First-principles data

1. manganese diboride (MnB2) [P6/mmm], +1.2% axial strain in the [0001] direction: DFT-LDA uniaxial normal stress (compression negative) 3.373 GPa
2. indium(I) selenide (In2Se) [Fmm2]: DFT (PBEsol) cell parameter a 4.349 Å, cell parameter along the b axis 11.68 Å, length of lattice vector c 6.271 Å, mass per unit volume 6.439 g/cm^3, average nearest-neighbor distance 2.874 Å, minimum first-shell distance around In 2.874 Å [experiment: In2Se (phase not stated): density = 6.17 g/cm³]